structurally distorted (100)-oriented cubic TaN with a bare surface, C atom (in C2H3O; bonded to 3 H and C) of reacted acetic acid (split into C2H3O (on Ta) and OH (on Ta)), surface coverage 0.65 nm⁻²; RPBE ΔSCF on r²SCAN+rVV10 geometries (remark: its lab check passed, but had no case like this; the thin slab distorts; the surface is metastable, as it has a lower form; the slab is probably too thin, so it may be 0.4 eV off; other products may be lower); binding energy E_b of the carbon 1s level with respect to the Fermi energy after calibration to one experimental line 285.00 eV
F-substituted, initially bare wurtzite ZnO(10-10) (6.0 O nm⁻² removed, 2 F added per O removed), removal of one surface atom as ZnF2(g), 1.34 nm^2 surface supercell; r²SCAN+rVV10 (remark: not checked against measurements; an upper bound); energy of removal at the most favourable site found, using surface ligands where any are needed 3.92 eV